DFT results

r²SCAN predicts that CsCl-type AlRu has a line resistivity at 8 nm linewidth and 300 K (square cross-section, r2SCAN with any spin-orbit coupling correction) of 11.6 uOhm cm, an electron momentum relaxation time at 300 K (Drude model) of 11.24 fs, a Ziman resistivity ρe-ph at T = 77 K (r²SCAN plus SOC correction, if any) of 0.91 uOhm cm, a Drude plasma frequency calculated with r2SCAN of 8.02 eV, a d ln ρe-ph/dT at T = 300 K (r2SCAN, SOC-corrected where applicable) of 0.373 % per K and a resistivity along the most resistive direction divided by that along the least resistive (r²SCAN, any spin-orbit correction included) of 1.00.